Calculations on Y11Fe4In9 [Cmmm] with DFT (r2SCAN) yield a closest Y–Fe contact distance of 2.85 Å, a closest Fe–In contact distance of 2.98 Å and a closest Y–In contact distance of 3.14 Å. With r2SCAN+rVV10, we obtain for monoclinic CaI4Ra [P2/c] a closest Ca–I contact distance of 3.06 Å and a closest Ra–I contact distance of 3.51 Å. With DFT (r2SCAN), we obtain for YbSbO4 [P-1] a closest Sb–O contact distance of 1.94 Å and a closest Yb–O contact distance of 2.16 Å. With DFT (r2SCAN), we obtain for orthorhombic Al5Fe4Rh [Pmmm] a closest Fe–Al contact distance of 2.48 Å and a closest Rh–Al contact distance of 2.59 Å. With r2SCAN+U+rVV10, we obtain for RbNaNi2Cl8 [R-3] a closest Ni–Cl contact distance of 2.15 Å, a closest Na–Cl contact distance of 2.78 Å and a closest Rb–Cl contact distance of 3.50 Å. With DFT (r2SCAN), we obtain for tetragonal Al9MgSc2 [P4/mmm] a closest Sc–Al contact distance of 2.88 Å, a nearest-neighbour Al–Al distance of 2.89 Å and a closest Mg–Al contact distance of 2.89 Å. Calculations on rhombohedral Au2Mg2ScZn2 [R-3m] with DFT (r2SCAN) yield a closest Au–Zn contact distance of 2.60 Å, a closest Mg–Au contact distance of 2.77 Å and a closest Sc–Mg contact distance of 2.89 Å. With r2SCAN+rVV10, we obtain for triclinic C12H24N6O6S4 [P-1] a closest H–N contact distance of 1.02 Å, a closest C–H contact distance of 1.08 Å, a closest C–N contact distance of 1.33 Å, a nearest-neighbour C–C distance of 1.36 Å, a closest O–S contact distance of 1.47 Å and a closest C–S contact distance of 1.73 Å. With DFT (r2SCAN), we obtain for monoclinic InNi2S3 [Pc] a closest Ni–S contact distance of 2.22 Å and a closest In–S contact distance of 2.46 Å. Calculations on monoclinic Nb2Te6W [C2/m] with r2SCAN+rVV10 yield a closest Nb–Te contact distance of 2.65 Å and a closest W–Te contact distance of 2.80 Å. With DFT (r2SCAN), we obtain for monoclinic Al4Gd2O15Sr6 [C2] a closest Al–O contact distance of 1.73 Å, a closest Gd–O contact distance of 2.24 Å and a closest Sr–O contact distance of 2.36 Å. With DFT (r2SCAN), we obtain for orthorhombic Fe3IrRh4 [Pmma] a closest Fe–Rh contact distance of 2.61 Å and a closest Rh–Ir contact distance of 2.65 Å.